Calculated properties

r²SCAN+rVV10 run on orthorhombic Rb2NiS2 in Immm finished: me* (DOS) = 4.2 mₑ, conduction band effective density of states Nc at 300 K = 2.2e+20 per cm³, gap to the next-higher conduction band = 2.21 eV, effective mass of holes = 2.4 mₑ, m*_DOS,h = 4.4 mₑ, effective density of states in the valence band at 300 K = 2.4e+20 per cm³
r²SCAN+rVV10 run on C7H11N3O3 in P-1 finished: me* (DOS) = 5.6 mₑ, conduction band effective density of states Nc at 300 K = 3.4e+20 per cm³, gap to the next-higher conduction band = 0.10 eV, effective mass of holes = 7.1 mₑ, m*_DOS,h = 6.0 mₑ, effective density of states in the valence band at 300 K = 3.7e+20 per cm³
DFT (r2SCAN) run on Ag2HgTcF8 in P2/m finished: me* (DOS) = 0.71 mₑ, conduction band effective density of states Nc at 300 K = 1.5e+19 per cm³, spacing of the two lowest conduction bands in the spin channel of the CBM = 0.85 eV, effective mass of holes = 6.8 mₑ, m*_DOS,h = 8.4 mₑ, effective density of states in the valence band at 300 K = 6.1e+20 per cm³
r²SCAN+rVV10 run on monoclinic Na2PbNpBr8 in P2/m finished: me* (DOS) = 21 mₑ, conduction band effective density of states Nc at 300 K = 2.4e+21 per cm³, spacing of the two lowest conduction bands in the spin channel of the CBM = 0.03 eV, effective mass of holes = 0.87 mₑ, m*_DOS,h = 3.2 mₑ, effective density of states in the valence band at 300 K = 1.4e+20 per cm³
DFT (r2SCAN) run on K5Hf2F13 in C2/m finished: me* (DOS) = 0.63 mₑ, conduction band effective density of states Nc at 300 K = 1.3e+19 per cm³, gap to the next-higher conduction band = 0.39 eV, effective mass of holes = 27 mₑ, m*_DOS,h = 23 mₑ, effective density of states in the valence band at 300 K = 2.7e+21 per cm³
r²SCAN+rVV10 run on orthorhombic C4H4CuO6 in P21212 finished: me* (DOS) = 12 mₑ, conduction band effective density of states Nc at 300 K = 1.1e+21 per cm³, spacing of the two lowest conduction bands in the spin channel of the CBM = 0.00 eV, ΔE from CBM to opposite-spin CBM = 2.59 eV, effective mass of holes = 8.4 mₑ, m*_DOS,h = 4.0 mₑ
r²SCAN+rVV10 run on monoclinic C2H2N4O3 in P21/c finished: me* (DOS) = 9.3 mₑ, conduction band effective density of states Nc at 300 K = 7.1e+20 per cm³, gap to the next-higher conduction band = 0.00 eV, effective mass of holes = 10 mₑ, m*_DOS,h = 13 mₑ, effective density of states in the valence band at 300 K = 1.2e+21 per cm³
DFT (r2SCAN) run on UO2Cl2 in Pnma finished: me* (DOS) = 26 mₑ, conduction band effective density of states Nc at 300 K = 3.3e+21 per cm³, gap to the next-higher conduction band = 0.00 eV, effective mass of holes = 1.3 mₑ, m*_DOS,h = 2.0 mₑ, effective density of states in the valence band at 300 K = 6.9e+19 per cm³
r²SCAN+rVV10 run on rhombohedral KAtBr2 in R-3m finished: me* (DOS) = 0.87 mₑ, conduction band effective density of states Nc at 300 K = 2e+19 per cm³, gap to the next-higher conduction band = 2.56 eV, effective mass of holes = 2.6 mₑ, m*_DOS,h = 3.8 mₑ, effective density of states in the valence band at 300 K = 1.9e+20 per cm³
DFT (r2SCAN) run on NaMoTeO6 in P-31c finished: me* (DOS) = 6.8 mₑ, conduction band effective density of states Nc at 300 K = 4.5e+20 per cm³, spacing of the two lowest conduction bands in the spin channel of the CBM = 0.01 eV, effective mass of holes = 2.6 mₑ, m*_DOS,h = 5.2 mₑ, effective density of states in the valence band at 300 K = 3e+20 per cm³
DFT (r2SCAN) run on orthorhombic La3NbO4S3 in Pna21 finished: me* (DOS) = 14 mₑ, conduction band effective density of states Nc at 300 K = 1.3e+21 per cm³, gap to the next-higher conduction band = 0.00 eV, effective mass of holes = 2.6 mₑ, m*_DOS,h = 3.5 mₑ, effective density of states in the valence band at 300 K = 1.6e+20 per cm³
DFT (r2SCAN) run on Ba4Sn3O10 in I4/mmm finished: me* (DOS) = 0.37 mₑ, conduction band effective density of states Nc at 300 K = 5.6e+18 per cm³, gap to the next-higher conduction band = 1.27 eV, effective mass of holes = 4.2 mₑ, m*_DOS,h = 8.1 mₑ, effective density of states in the valence band at 300 K = 5.8e+20 per cm³
r²SCAN+rVV10 run on triclinic C22H22Ag2N8O6S2 in P-1 finished: me* (DOS) = 8.3 mₑ, conduction band effective density of states Nc at 300 K = 6e+20 per cm³, gap to the next-higher conduction band = 0.80 eV, effective mass of holes = 14 mₑ, m*_DOS,h = 12 mₑ, effective density of states in the valence band at 300 K = 1.1e+21 per cm³
r²SCAN+U+rVV10 run on Cs2MnCl5 in I4mm finished: me* (DOS) = 4.0 mₑ, conduction band effective density of states Nc at 300 K = 2e+20 per cm³, spacing of the two lowest conduction bands in the spin channel of the CBM = 4.15 eV, ΔE from CBM to opposite-spin CBM = 2.45 eV, effective mass of holes = 2.1 mₑ, m*_DOS,h = 1.3 mₑ
r²SCAN+rVV10 run on monoclinic TiSeO3F2 in P21/c finished: me* (DOS) = 17 mₑ, conduction band effective density of states Nc at 300 K = 1.8e+21 per cm³, gap to the next-higher conduction band = 0.00 eV, effective mass of holes = 3.7 mₑ, m*_DOS,h = 4.4 mₑ, effective density of states in the valence band at 300 K = 2.3e+20 per cm³
r²SCAN+U run on monoclinic BaMoF7 in P21/m finished: me* (DOS) = 4.7 mₑ, conduction band effective density of states Nc at 300 K = 2.6e+20 per cm³, spacing of the two lowest conduction bands in the spin channel of the CBM = 0.00 eV, ΔE from CBM to opposite-spin CBM = 0.67 eV, effective mass of holes = 38 mₑ, m*_DOS,h = 12 mₑ